Computed values

* low-density a-InGaZnO4 model with ρ = 5.24 g·cm⁻³, Ga atom (neighbours O at 1.83, 1.83 and 1.88 Å; H at 1.59 Å; nearest metal Zn at 3.06 Å; 1.59 Å from the defect) at an O vacancy holding two H (charge 0; as two H on metals; the missing O was bonded to 2 Ga and 2 Zn; nearest metals Ga at 1.8 Å, Zn at 2.1 Å, Ga at 2.7 Å, Zn at 2.7 Å and Zn at 3.6 Å): r2SCAN (remark: such values missed their lab check; a learned potential made the glass; includes a lasting rearrangement of the glass) ⁷¹Ga quadrupole coupling constant (C_Q) 17.2 MHz, quadrupole asymmetry parameter η 0.79